DFT results

Within GGA-PBE, a (110) film of PdAl (about 9 Å thick, with Mg for the outermost Al) is found to have a DOS within ~0.2 eV of EF of 0.334 states/eV per atom.
P substituting for Si (site 4 of 6) in Ge2Si3 in Cm (1 in 18) was studied in DFT-LDA (remark: doubtful: it includes the strain energy of another functional's geometry), where its substitutional energy equals 0.26 eV.
In substituting for W (site 2 of 2) in WSiC2 in P3m1 (25% In) was studied in r2SCAN meta-GGA, where its a equals 3.157 Å, its unit-cell edge length c equals 11.06 Å, its average of the 4 shortest interatomic distances from the doping site equals 2.191 Å and its volumetric strain based on volume per atom equals 3.703 %.
When Co (Fm-3m) is measured, the mean surface energy is 1.95 J/m² (solid-vapour, near melting point). Within EAM (force field), a (001)-oriented surface of face-centered cubic Co (5.3 Å film) is found to have a surface energy of 2.75 J/m2.
Within r²SCAN+rVV10, neutral interstitial iron in FeI2 in P-3m1 (24-atom cell, I-rich) (remark: doubtful: it includes the strain energy of another functional's geometry) is found to have a defect formation enthalpy ΔHf of 2.40 eV.
Zinc on the silicon site in LaAlSi in I41md (1 in 10) was studied in GGA-PBEsol, where its substitutional energy equals 0.88 eV.
In the lab, Sb2Te3 (tetradymite, R-3m) shows a band gap of 0.3 eV (298 K). Within PBE0@PBE, Sb2Te3 in Pnma is found to have a calculated band gap of 1.26 eV.
Within AM05, Tl2Ti2AsPSe10 in Cm is found to have a V/N of 29.1 Å3/atom.
Bismuth on the tungsten site in ordered W0.5Mo0.5SeTe in P3m1 (under +2.25% of biaxial strain in the (0001) plane, 1 in 4) was studied in GGA-PBEsol (remark: doubtful: it includes the strain energy of another functional's geometry), where its substitutional energy equals 3.45 eV.
Within r2SCAN meta-GGA, Bi substituting for Ta in θ-TaN in P-6m2 (1 in 18) is found to have an a of 2.957 Å, a unit-cell edge length c of 2.920 Å, an average of the 6 shortest interatomic distances from the doping site of 2.427 Å and a volumetric strain based on volume per atom of 2.214 %.
ordered Sn0.6Si0.2Ge0.2 in Pm was studied in PET-OMat-S (machine-learned potential), where its compression modulus equals 44 GPa.
The (100) surface of SnGeO4 in Cmmm (6.5 Å film) was studied in PET-OMat-S+D3(BJ) (machine-learned potential), where its surface energy equals 1.13 J/m2.